Mo (space group Fddd); r2SCAN meta-GGA; volumetric mass density: 10.02 g/cm^3; average nearest-neighbor distance: 2.639 angstrom; unit-cell parameter a: 2.639 angstrom; lattice constant b: 5.429 angstrom; cell parameter along the c axis: 8.882 angstrom; mean Mo-site bond distance (CN = 10): 2.809 angstrom; vs experiment: Mo (bcc, Im-3m): density 10.22 g/cm³ (293 K)
Ti$_4$Mo$_3$Cu (space group Pmmm); r2SCAN meta-GGA; volumetric mass density: 7.335 g/cm^3; average nearest-neighbor distance: 2.654 angstrom; unit-cell parameter a: 3.170 angstrom; lattice constant b: 4.507 angstrom; cell parameter along the c axis: 8.601 angstrom; mean Cu-site bond distance (CN = 8): 2.724 angstrom
Cs2ZnTiTe4 (space group I-42m); HSE06 hybrid DFT; volumetric mass density: 4.842 g/cm^3; average nearest-neighbor distance: 2.867 angstrom; unit-cell parameter a: 9.298 angstrom; cell parameter along the c axis: 7.056 angstrom; mean Ti-site bond distance (CN = 4): 2.631 angstrom
CaNi$_4$S$_2$O$_6$ (space group P$\bar{3}$m1); DFT (PBEsol) (remark: doubtful); volumetric mass density: 4.575 g/cm^3; average nearest-neighbor distance around S (CN = 3): 2.236 angstrom
YTeBr (space group P4/nmm); r2SCAN meta-GGA; volumetric mass density: 5.894 g/cm^3; average nearest-neighbor distance: 3.071 angstrom; unit-cell parameter a: 4.529 angstrom; cell parameter along the c axis: 8.143 angstrom; mean Br-site bond distance (CN = 8): 3.123 angstrom
TaAu$_3$ (space group P6$_3$/mmc); r2SCAN meta-GGA; volumetric mass density: 18.34 g/cm^3; average nearest-neighbor distance: 2.837 angstrom; unit-cell parameter a: 5.935 angstrom; cell parameter along the c axis: 4.581 angstrom; mean Au-site bond distance (CN = 12): 2.918 angstrom
Ti$_2$Cu$_5$Pd (space group I4/mmm); r2SCAN meta-GGA; volumetric mass density: 8.032 g/cm^3; average nearest-neighbor distance: 2.620 angstrom; unit-cell parameter a: 5.241 angstrom; cell parameter along the c axis: 7.827 angstrom; average nearest-neighbor distance around Pd (CN = 12): 2.670 angstrom; average nearest-neighbor distance around Cu (CN = 12): 2.670 angstrom
V$_3$WSi$_2$C$_2$ (space group P3m1); r2SCAN meta-GGA; volumetric mass density: 7.442 g/cm^3; average nearest-neighbor distance: 2.173 angstrom; unit-cell parameter a: 3.010 angstrom; cell parameter along the c axis: 11.86 angstrom; mean Si-site bond distance (CN = 12): 2.773 angstrom